DFT results

We ran r²SCAN on orthorhombic SrCa₃Sn₂ (Pmc2₁) and found that its nearest neighbours (Ca–Sn) is 3.14 Å and its nearest neighbours (Sr–Sn) is 3.43 Å.
When monoclinic Cs₂Cu₃FeF₁₂ (C2/m) is calculated with r2SCAN+U, the nearest neighbours (Cu–F) is 1.90 Å, the nearest neighbours (Fe–F) is 1.90 Å and the nearest neighbours (Cs–F) is 3.01 Å.
We ran r²SCAN on rhombohedral Sc₄IrCu₂In (R3̄m) and found that its nearest neighbours (Sc–Ir) is 2.67 Å, its nearest neighbours (Sc–Cu) is 2.77 Å and its nearest neighbours (Sc–In) is 2.95 Å.
When rhombohedral Na₃Ca₃ReO₈ (R3̄m) is calculated with r²SCAN, the nearest neighbours (Re–O) is 1.89 Å, the nearest neighbours (Ca–O) is 2.26 Å and the nearest neighbours (Na–O) is 2.42 Å.
When monoclinic YPdZn (C2/m) is calculated with r²SCAN, the nearest neighbours (Pd–Zn) is 2.56 Å and the nearest neighbours (Y–Pd) is 2.86 Å.
We ran r²SCAN on cubic SmRh₃C (Pm3̄m) and found that its nearest neighbours (Rh–C) is 2.09 Å and its nearest neighbours (Sm–Rh) is 2.96 Å.
When rhombohedral Rb₃Ho₃US₈ (R3̄m) is calculated with r2SCAN+rVV10, the nearest neighbours (U–S) is 2.72 Å, the nearest neighbours (Ho–S) is 2.73 Å and the nearest neighbours (Rb–S) is 3.32 Å.
When triclinic PbV₂(P₂O₇)₂ (P1̄) is calculated with r2SCAN+U, the nearest neighbours (P–O) is 1.50 Å, the nearest neighbours (V–O) is 1.95 Å and the nearest neighbours (Pb–O) is 2.52 Å.
When monoclinic Cs₃Ba₂PuO₆ (C2/m) is calculated with r²SCAN, the nearest neighbours (Pu–O) is 2.17 Å, the nearest neighbours (Ba–O) is 2.71 Å and the nearest neighbours (Cs–O) is 2.99 Å.
We ran r2SCAN+rVV10 on tetragonal Ca₄BiTe₂I (I4/mmm) and found that its nearest neighbours (Ca–Bi) is 3.06 Å, its nearest neighbours (Ca–I) is 3.19 Å and its nearest neighbours (Ca–Te) is 3.20 Å.
When monoclinic Sr₃La(CN₂)₂F₅ (Cm) is calculated with r²SCAN, the nearest neighbours (C–N) is 1.23 Å, the nearest neighbours (La–F) is 2.44 Å and the nearest neighbours (Sr–F) is 2.47 Å.
When Sc5GeBi2 (Pnma) is calculated with r²SCAN, the nearest neighbours (Sc–Ge) is 2.72 Å and the nearest neighbours (Sc–Bi) is 2.99 Å.
When tetragonal BiMnPtO₆ (P4₂nm) is calculated with r²SCAN, the nearest neighbours (Mn–O) is 1.94 Å, the nearest neighbours (Pt–O) is 2.01 Å and the nearest neighbours (Bi–O) is 2.14 Å.
When trigonal LaMgRh₂Ga₂ (P3̄m1) is calculated with r²SCAN, the nearest neighbours (Rh–Ga) is 2.53 Å, the nearest neighbours (Mg–Rh) is 2.73 Å and the nearest neighbours (La–Ga) is 3.24 Å.
We ran r2SCAN+rVV10 on monoclinic K₂TlNpS₄ (P2/m) and found that its nearest neighbours (Np–S) is 2.55 Å, its nearest neighbours (Tl–S) is 3.00 Å and its nearest neighbours (K–S) is 3.08 Å.
We ran r2SCAN+rVV10 on monoclinic CsTl₂NbBr₈ (P2/m) and found that its nearest neighbours (Nb–Br) is 2.51 Å, its nearest neighbours (Tl–Br) is 3.04 Å and its nearest neighbours (Cs–Br) is 3.68 Å.